Computed values

According to HSE06+BSE, SrTiF₆ (strontium titanium fluoride) in R-3m has a binding energy Eb of the lowest-energy direct exciton of 2.929 eV, an excitation energy of the lowest-lying bright excitonic state of 4.447 eV and a refractive index at 589 nm including excitonic effects of 1.704.
According to HSE06+BSE, PNO in Cc (+2% biaxial strain in the (001) plane) has a binding energy Eb of the lowest-energy direct exciton of 1.526 eV, an excitation energy of the lowest-lying bright excitonic state of 5.827 eV and a refractive index at 589 nm including excitonic effects of 1.862.
According to HSE06+BSE, Pb2HfZrO6 in R3 has a binding energy Eb of the lowest-energy direct exciton of 0.633 eV, an excitation energy of the lowest-lying bright excitonic state of 4.097 eV and a refractive index at 589 nm including excitonic effects of 2.286.
According to HSE06+BSE, K₂TaNbO₆ (potassium tantalum niobium oxide) in Imm2 has a binding energy Eb of the lowest-energy direct exciton of 0.408 eV and a refractive index at 589 nm including excitonic effects of 2.355. Measurements on KTa0.5Nb0.5O3 (alloy) find a refractive index of 2.275 (film, at 488 nm).
At the HSE06+BSE level, AgTaCl6 in R-3 (+0.75% biaxial strain in the (0001) plane) shows a binding energy Eb of the lowest-energy direct exciton of 0.869 eV and an excitation energy of the lowest-lying bright excitonic state of 2.713 eV.
According to HSE06+BSE, Ca₃WO₆ (calcium tungsten oxide) in C2/m (under uniaxial strain of -1.5% in the [100] direction) has a binding energy Eb of the lowest-energy direct exciton of 1.148 eV, an excitation energy of the lowest-lying bright excitonic state of 4.003 eV and a refractive index at 589 nm including excitonic effects of 2.178.
At the HSE06+BSE level, MgZn₂F₆ (magnesium zinc fluoride) in P-31m (at 4 GPa) shows a binding energy Eb of the lowest-energy direct exciton of 1.563 eV, an excitation energy of the lowest-lying bright excitonic state of 6.333 eV and a refractive index at 589 nm including excitonic effects of 1.530.
According to HSE06+BSE, RbPCl₆ in C2/m has a binding energy Eb of the lowest-energy direct exciton of 1.986 eV and an excitation energy of the lowest-lying bright excitonic state of 2.289 eV.
According to G0W0+BSE, CaBi₂HfO₆ (calcium bismuth hafnium oxide) in R3 (biaxial ε∥ = -3.6%, (0001) plane) has a binding energy Eb of the lowest-energy direct exciton of 0.383 eV, an excitation energy of the lowest-lying bright excitonic state of 4.060 eV and a refractive index at 589 nm including excitonic effects of 2.488.
At the HSE06+BSE level, LaTaO4 in I41/a (remark: doubtful) shows a binding energy Eb of the lowest-energy direct exciton of 0.851 eV, an excitation energy of the lowest-lying bright excitonic state of 5.787 eV and a refractive index at 589 nm including excitonic effects of 2.107.
At the HSE06+BSE level, HfSiO₄ in I-4m2 shows a binding energy Eb of the lowest-energy direct exciton of 0.728 eV and a refractive index at 589 nm including excitonic effects of 1.952.
According to HSE06+BSE, Ca₂TeCl₂ in P-3m1 has a binding energy Eb of the lowest-energy direct exciton of 0.495 eV, an excitation energy of the lowest-lying bright excitonic state of 3.631 eV and a refractive index at 589 nm including excitonic effects of 2.339.
At the HSE06+BSE level, delafossite LaCuO₂ in R-3m (+3% [11-20] uniaxial strain, lateral dimensions fixed) (remark: doubtful) shows a binding energy Eb of the lowest-energy direct exciton of 0.711 eV, an excitation energy of the lowest-lying bright excitonic state of 3.378 eV and a refractive index at 589 nm including excitonic effects of 2.283.
At the HSE06+BSE level, B1 SrO (under uniaxial strain of +2.25% in the [001] direction) shows a binding energy Eb of the lowest-energy direct exciton of 0.434 eV, an excitation energy of the lowest-lying bright excitonic state of 4.379 eV and a refractive index at 589 nm including excitonic effects of 2.072. In experiments on unstrained SrO (Fm-3m), the refractive index is 1.87 (average index).
At the HSE06+BSE level, La₃LuO₆ (lanthanum lutetium oxide) in P3m1 (+3.6% [0001] uniaxial strain, lateral dimensions fixed) (remark: doubtful) shows a binding energy Eb of the lowest-energy direct exciton of 0.577 eV and a refractive index at 589 nm including excitonic effects of 2.158.
At the HSE06+BSE level, delafossite AgAlO₂ in R-3m shows a binding energy Eb of the lowest-energy direct exciton of 0.409 eV, an excitation energy of the lowest-lying bright excitonic state of 3.916 eV and a refractive index at 589 nm including excitonic effects of 2.477.
According to HSE06+BSE, NaTl₂GaF₆ (sodium thallium gallium fluoride) in P-3m1 has a binding energy Eb of the lowest-energy direct exciton of 1.208 eV, an excitation energy of the lowest-lying bright excitonic state of 4.912 eV and a refractive index at 589 nm including excitonic effects of 1.798.
According to HSE06+BSE, Sr₃SeO₆ in R-3 has a binding energy Eb of the lowest-energy direct exciton of 1.532 eV and a refractive index at 589 nm including excitonic effects of 1.958.
At the HSE06+BSE level, GaVO₄ (gallium vanadium oxide) in Cmcm shows a binding energy Eb of the lowest-energy direct exciton of 1.128 eV, an excitation energy of the lowest-lying bright excitonic state of 3.701 eV and a refractive index at 589 nm including excitonic effects of 2.147.
According to HSE06+BSE, K₂LiF₃ (potassium lithium fluoride) in C2/c has a binding energy Eb of the lowest-energy direct exciton of 1.738 eV, an excitation energy of the lowest-lying bright excitonic state of 6.035 eV and a refractive index at 589 nm including excitonic effects of 1.468.
According to HSE06+BSE, Hf₃SiO₈ in I-42m has a binding energy Eb of the lowest-energy direct exciton of 0.810 eV, an excitation energy of the lowest-lying bright excitonic state of 6.035 eV and a refractive index at 589 nm including excitonic effects of 2.123.
At the HSE06+BSE level, tetragonal YOF in P4/nmm (applied [110]–[001] shear of +1.5%) shows a binding energy Eb of the lowest-energy direct exciton of 1.002 eV, an excitation energy of the lowest-lying bright excitonic state of 6.121 eV and a refractive index at 589 nm including excitonic effects of 1.894. Experimentally, unstrained YOF (tetragonal, P4/nmm) has a refractive index of 1.682 (at 589 nm, least principal value).
At the HSE06+BSE level, Sr₃HgF₈ (strontium mercury fluoride) in Pm-3m shows a binding energy Eb of the lowest-energy direct exciton of 2.001 eV and a refractive index at 589 nm including excitonic effects of 1.599.
At the HSE06+BSE level, SrZrSi₂O₇ in C2 (biaxial ε∥ = +2%, (001) plane) shows a binding energy Eb of the lowest-energy direct exciton of 1.310 eV, an excitation energy of the lowest-lying bright excitonic state of 5.129 eV and a refractive index at 589 nm including excitonic effects of 1.897.